Simulation summary

## bixbyite alumina, compare: structure
LDA against the same structure relaxed again results
total energy in the local density approximation minus that of the lower structure in the attempt's report: 40 meV per atom

## Al3Pa (Pm-3m, cubic), compare: structure
LDA against the same structure relaxed again results
total energy in the local density approximation minus that of the lower structure in the attempt's report: 15 meV per atom

## RhSbZr (Pnma, orthorhombic), compare: structure
LDA against the same structure relaxed again results
total energy in the local density approximation minus that of the lower structure in the attempt's report: 171 meV per atom

## magnesium tantalate (MgTa2O6) (P321, trigonal), compare: structure
LDA against the same structure relaxed again results
total energy in the local density approximation minus that of the lower structure in the attempt's report: 34 meV per atom